Computed values

Q: What does PW91 give for Pd substituting for Li (site 1 of 2) in Li2TaNbO6 in R3 (1 in 8) (remark: doubtful: it includes the strain energy of another functional's geometry)?
A: The ΔE_sub is 5.3 eV.

Task: estimate the HSE06@PBE result for the (110) surface of zinc-blende GaP in F-43m (5.8 Å film).
Answer: calculated Eg (direct) 1.548 eV
As measured, bulk GaP (zincblende, F-43m) has a smallest direct gap of 2.78 eV (300 K).

Q: What does DFT (PBEsol) give for a neutral zirconium-site vacancy in Te₂Zr in P3̄m1 (27-atom simulation cell, Zr-rich chemical potentials) (remark: doubtful: it includes the strain energy of another functional's geometry)?
A: The E_f is 4.5 eV.

Task: estimate the r²SCAN+D3(BJ) result for a sheet of Ga2SeS in R3m (1 layer).
Answer: calculated VBM–CBM gap 2.6 eV

Task: estimate the LAK result for a neutral nitrogen-site vacancy (next to 3 Ge and 1 Si) in Ge₃N₈Si₃ in R3̄m (28-atom supercell, referenced to the pure elements) (remark: doubtful: it includes the strain energy of another functional's geometry).
Answer: E_f 4.3 eV

Task: estimate the HSE06@PBE result for GeN₄Si₂ in P2₁/m.
Answer: calculated VBM–CBM gap 5.0 eV

Q: What does PET-OMat-S (machine-learned potential) give for Al₄B₂GaInP₈ in Pm?
A: The ΔHf is -0.3 eV/atom.

Q: What does DFT (PBE) give for LuPtSn in P6̄2m?
A: The electronic DOS in a window of about ±0.4 eV centered on the Fermi energy is 0.359 states/eV per atom.

Q: What does r²SCAN+rVV10 give for a (001) film of ILi (thickness ≈ 15 Å, Ag substituted for the outermost Li)?
A: The E_vac − E_CBM is 3.9 eV.

Q: What does DFT (PBE) give for the (010) face of HfNTi in Pmn2₁ (10.4-Å-thick slab)?
A: The mean nearest-neighbour (NN) spacing is 2.134 angstrom, the extent of the slab's atomic coordinates along the surface normal is 9.348 angstrom and the minimum nearest-neighbour distance is 2.098 angstrom.

Task: estimate the DFT (PBE) result for the (110) face of Al₃CoIrPt in P4mm (4.1-Å-thick slab).
Answer: work function 4.9 eV

Q: What does DFT (PBE) give for S₈SiSn₃ in C2?
A: The average nearest-neighbor distance around Sn (CN = 4) is 2.438 angstrom.

Task: estimate the PET-MAD-S 1.6 (machine-learned potential) result for a neutral Ir vacancy in IrCo3GeSi3 in R3 (32-atom cell, from the pure elements).
Answer: E_f 1.4 eV

Q: What does DFT-LDA give for the (010) face of Ge₂PbSi in Cm (8.4-Å-thick slab)?
A: The work function is 4.7 eV.

Task: estimate the DFT (PBE) result for the (101̄0) face of MgSe₂Zn in P6₃mc (10.8-Å-thick slab).
Answer: IP 5.8 eV

Q: What does DFT-LDA give for a neutral Cu interstitial in SnTe2 in I41/amd (24-atom cell)?
A: The electronic DOS in a window of about ±0.4 eV centered on the Fermi energy is 0.635 states/eV per atom.